- lithium bismuthate (LiBiO3) (space group Pccn): r2SCAN+rVV10 crystal density 7.57 g cm⁻³, formation energy with respect to competing phases -6 meV atom⁻¹, cohesion energy 3.94 eV per atom
- IrPtSbSiSn (space group P21): r2SCAN+rVV10 crystal density 11.34 g cm⁻³, formation energy with respect to competing phases 42 meV atom⁻¹, cohesion energy 5.50 eV per atom, electronic density of states at the Fermi level N(E_F) 0.28 per eV per atom
- BeSi2Sb2 (space group Pmma): r2SCAN+rVV10 V/N 23.2 Å^3/atom
- O6PtZr2 (space group P42/mnm): DFT-HSE06 calculated direct band gap 3.13 eV, crystal density 7.22 g cm⁻³, formation energy with respect to competing phases 77 meV atom⁻¹
- Tb3ScFe8Si4C4 (space group C2/c): DFT-r2SCAN (remark: 4f moments left out) net magnetic moment μ 0.00 μB per atom
- C2Pb7 (space group P-1): DFT-r2SCAN V/N 26.6 Å^3/atom
- NbNi2O5 (space group P2): r2SCAN+U (remark: the magnetic order is undecided) maximum local magnetic moment 1.70 μ_B, saturation magnetization 0.00 T, energy of the lowest non-ferromagnetic order relative to the ferromagnetic state -70 meV per magnetic atom
- Cr2TeO6 (space group P-31m): r2SCAN+rVV10 crystal density 6.11 g cm⁻³, cohesion energy 4.90 eV per atom
- N2ZnZr(10-17) surface (space group R-3m): DFT-r2SCAN surface energy 1.21 J m⁻²
- Ag4HfO6Ti (space group P1), spin-restricted: DFT-r2SCAN calculated bandgap energy 0.69 eV
- BiSc2Te(10-11) surface (space group P-6m2): DFT-r2SCAN surface energy 0.87 J m⁻²
- CoSi2Sn (space group P2/c): DFT-r2SCAN calculated bandgap energy 0.00 eV
- LaV3SiBi (space group Amm2): DFT-r2SCAN V/N 20.9 Å^3/atom
- scheelite-type yttrium arsenate: DD-RSH-CAM with spin-orbit coupling calculated bandgap energy 7.82 eV
- AsFe2O3ScSr (space group I4mm): r2SCANh enthalpy of formation -2.10 eV per atom
- FeTc3Th2 (space group C2/m): DFT-r2SCAN crystal density 11.85 g cm⁻³, formation energy with respect to competing phases 38 meV atom⁻¹, cohesion energy 5.97 eV per atom, electronic density of states at the Fermi level N(E_F) 0.75 per eV per atom
- Au16Cs15Na (space group Fm-3m): DFT-r2SCAN net magnetic moment μ 0.00 μB per atom
- GaSnTaO6 (space group P2/c): r2SCAN+rVV10 enthalpy of formation -2.42 eV per atom
- AgAsAu2S4(114) surface (space group I-42m): DFT-r2SCAN (remark: perhaps lowered by a distortion) surface energy 0.04 J m⁻²
- barium titanium borate (BaTi(BO3)2) (space group P-31c): r2SCAN+rVV10 net magnetic moment μ 0.00 μB per atom
- AgCa2Ni (space group Pnma): DFT-r2SCAN crystal density 4.11 g cm⁻³, formation energy with respect to competing phases 22 meV atom⁻¹, cohesion energy 3.11 eV per atom, electronic density of states at the Fermi level N(E_F) 0.65 per eV per atom
- In2SiTe5 (space group Cc): r2SCAN+rVV10 crystal density 5.40 g cm⁻³, formation energy with respect to competing phases 46 meV atom⁻¹, cohesion energy 3.10 eV per atom
- Ge5Mn6SbZr (space group P-6m2): DFT-r2SCAN modulus of rigidity 85 GPa, tensile modulus 208 GPa
- CrAuAl2 (space group Fm-3m): DFT-r2SCAN net magnetic moment μ 1.00 μB per atom